First-principles data

Hg4STe3 in I-42m, iodine replacing sulfur (IS), 1/4 substitution; r2SCAN meta-GGA; lattice constant a 6.504 Å; lattice constant c 12.96 Å; mean distance from the doped site to its 4 nearest neighbours 3.167 Å; change in volume per atom 3.769 %
NiHgAl4 intermetallic in R-3m; DFT (PBEsol); density of states within about 0.2 eV of the Fermi level 0.316 states/eV per atom
tin dioxide in P42/nmc; r2SCAN meta-GGA; lattice constant a 3.549 Å; lattice constant c 5.429 Å; density 7.318 g/cm³; mean distance to the nearest neighbour 2.018 Å; mean distance from Sn to its 4 nearest neighbours 2.018 Å; vs experimental value: SnO2 (cassiterite, P42/mnm): density = 6.99 g/cm³ (pure material)
Mg4PBr5(10-10) surface in P-62m, slab thickness = 20.4 Å; PBE+D3(BJ); ionization energy 5.5 eV
NiAl2 intermetallic in P-3m1, neutral nickel-site vacancy (VNi), simulation box of 27 atoms; WC; density of states within about 0.4 eV of the Fermi level 0.459 states/eV per atom
hafnium zirconium oxide (HfZr3O8) in Amm2, niobium replacing zirconium (NbZr) (site 2 of 2), 1/6 substitution; rVV10; net spin moment of the cell 0.999 μB; largest spin moment on one atom 0.728 μB
B2 TaW(110) surface, slab thickness = 6.9 Å; WC (remark: doubtful: it includes the strain energy of another functional's geometry); surface energy 3.2 J/m2
CuZnSSe in P3m1; DFT (PBE); volume 21 Å³/atom